hybrid DFT (HSE06) predicts that the silver-sulfur pair (Ag_Zn–S_O) in B4 zinc oxide (charge 0, spin 1/2, about C3v symmetry, nucleus: Zn with 4 O at 1.97 to 2.02 Å, 4.69 Å from the atom with the most spin) (remark: the isotropic part lacks core polarization) has a ⁶⁷Zn principal hyperfine coupling constant (smallest in magnitude) of 2.16 MHz, a middle ⁶⁷Zn A-tensor principal value (ordered by magnitude) of 2.16 MHz and a ⁶⁷Zn principal hyperfine coupling constant (largest in magnitude) of 3.62 MHz.